Rh-on-Rh(111) thermal ALD with Rh[MeC(NMe)2](CO)2 and O3 half-cycles, doses: 10 Pa for 2 s then 100 Pa for 10 s, with 5 s purges, Me-amd: N,N'-dimethylacetamidinate
functional: a mean-field microkinetic model on RPBE//rev-vdW-DF2 (worse than guessing on published processes)
remark: this model missed its lab check; the model has no sink for the precursor's carbon, so any that stays limits growth; self-limited growth
net number of Rh atoms deposited per unit area per cycle at 100 °C: 3.4 atoms/nm²

thermal ALD of RhSi on Si-terminated MnP-type RhSi(011) (axes b < a < c) from Rh(CH2CHCH2)(CO)2, then SiCl4, then H2, doses: 10 Pa for 2 s then 100 Pa for 10 s then 100 Pa for 10 s, with 5 s purges
functional: a mean-field microkinetic model on r2SCAN+rVV10//rev-vdW-DF2 (worse than guessing on published processes)
remark: this model missed its lab check; growth from the precursor alone may be false; the model has no sink for the precursor's carbon, so any that stays limits growth; self-limited growth, off the film's composition
net number of Rh atoms deposited per unit area per cycle at 300 °C: 4.0 atoms/nm²
net number of Si atoms deposited per unit area per cycle at 300 °C: 0.024 atoms/nm²